{"compound": "lone W atom adsorbed on H-covered Si(100)-2×1 (two H per dimer, one on each Si atom)", "system": "reacted surface configurations included", "method": "r2SCAN+rVV10", "remark": "this method missed its lab check; an atom lies within the surface; it reacts with the surface, and a lower structure may well be missing", "binding energy against the free atom (positive if bound) [eV]": 3.97}
{"compound": "Ir/β-Mo₂N(001) (single adatom, clean surface)", "system": "unreacted adsorbed state", "method": "GGA-PBEsol", "remark": "the same calculation in r2SCAN+rVV10 missed its lab check; rests on an intact structure that is metastable against reacting with the surface", "binding energy against the free atom (positive if bound) [eV]": 7.21}
{"compound": "single platinum atom on the (0001) face of cobalt", "system": "unreacted adsorbed state", "method": "RPBE", "remark": "the same calculation in r2SCAN+rVV10 missed its lab check", "binding energy against the free atom (positive if bound) [eV]": 4.40}
{"compound": "single Ni adatom on monolayer WS₂", "system": "unreacted adsorbed state", "method": "r2SCAN+rVV10", "remark": "this method missed its lab check", "binding energy against the free atom (positive if bound) [eV]": 2.99}
{"compound": "single Cu adatom on α-cristobalite SiO2(101) with 4.9 Si-H per nm²", "system": "unreacted adsorbed state", "method": "GGA-PBEsol", "remark": "the same calculation in r2SCAN+rVV10 missed its lab check", "binding energy against the free atom (positive if bound) [eV]": 0.22}
{"compound": "single Sb adatom on monolayer WSe₂", "system": "unreacted adsorbed state", "method": "rev-vdW-DF2", "remark": "the same calculation in r2SCAN+rVV10 missed its lab check", "binding energy against the free atom (positive if bound) [eV]": 0.30}
{"compound": "a single Sn adatom on bare tetragonal W2N(001), of the β-Mo2N type", "system": "unreacted with the surface", "method": "RPBE", "remark": "the same calculation in r2SCAN+rVV10 missed its lab check; the surface is metastable, as it has a lower form", "binding energy against the free atom (positive if bound) [eV]": 3.92}
{"compound": "isolated Ta atom on pristine Pnma-NiSi(010) (b < a, c)", "system": "reacted surface configurations included", "method": "RPBE", "remark": "the same calculation in r2SCAN+rVV10 missed its lab check; may include a change of the surface itself; it reacts with the surface, and a lower structure may well be missing; the thin slab distorts; the surface is metastable, as it has a lower form", "binding energy against the free atom (positive if bound) [eV]": 6.97}